{"compound": "cubic GaAs", "system": "Hᵢ-V_As associate, charge state 0, Cs symmetry", "method": "PBEsol at r²SCAN's lattice", "remark": "the cell may be too small", "d(H–Ga) at the defect (64-atom host supercell, 1 k-point) [Å]": 1.580}